gamma-silver sulfide iodide was studied in r2SCAN meta-GGA (remark: signs depend on the cell's orientation), where its piezoelectric constant e11 equals -0.14 C m⁻², its piezoelectric constant e14 equals 0.12 C m⁻², its piezoelectric constant e15 equals -0.14 C m⁻², its piezoelectric constant e22 equals 0.14 C m⁻², its piezoelectric constant e31 equals 0.09 C m⁻² and its piezoelectric constant e33 equals 0.30 C m⁻².